DFT results

Q: What does BEEF-vdW give for a neutral Zn interstitial in SrZn4Si3 in P4/mmm (32-atom cell)?
A: The electronic density of states near the Fermi level (within about 0.4 eV) is 0.217 states/eV per atom.

Q: What does BEEF-vdW give for Se_Cd (q = 0) (site 1 of 2) in tetragonal Cd3SnSe4 in P4/mmm, tetragonal (32-atom host supercell)?
A: The electronic density of states near the Fermi level (within about 0.4 eV) is 0.139 states/eV per atom.

Task: estimate the HSE06+D3(BJ) result for V_Sn (q = 0) (site 2 of 4) in trigonal Sn4S3Se2Te3 in P3m1, trigonal (36-atom host supercell).
Answer: electronic density of states near the Fermi level (within about 0.4 eV) 0.108 states/eV per atom

Q: What does MVS give for tetragonal Pt2PdAl in P4/mbm, tetragonal?
A: The electronic density of states near the Fermi level (within about 0.4 eV) is 0.532 states/eV per atom.